DFT results

## α-cristobalite SiO2(101) surface with 4.9 single silanol groups per nm², C atom (in C2H9N2Si; bonded to 3 H and N; one of 2 alike) of the adsorbed product of the step O-SiH(NMe2)2* + NH3 → O-SiH(NH2)(NMe2)* + HNMe2 (earlier: SiH(NMe2)3 binds at O-H and loses NMe2 as HNMe2), areal coverage of 0.61 per square nanometer
HSE06 ΔSCF on r2SCAN+rVV10 geometries results
remark: not checked against measurements; the product may have lower forms
C 1s XPS chemical shift vs. gas-phase SiH[N(CH3)2]3 (C bonded to 3 H and N): 0.02 eV

## baddeleyite-type hafnium oxide, vacancy-barium pair (V_O–Ba_Hf), charge -3, spin 1/2, on the O site with 3 Hf at a mean 2.08 Å, about C1 symmetry, nucleus: Hf with 6 O at 2.15 to 2.41 Å, with the most spin
HSE06 results
remark: hardly checked against measurements for such a metal; the orbital term is left out, and may be large; the isotropic part lacks core polarization
¹⁷⁷Hf HFC principal value Aii (lowest in magnitude): 118 MHz
principal component of A(¹⁷⁷Hf) with the second-largest magnitude: 140 MHz
largest-magnitude principal value of the ¹⁷⁷Hf hyperfine tensor: 153 MHz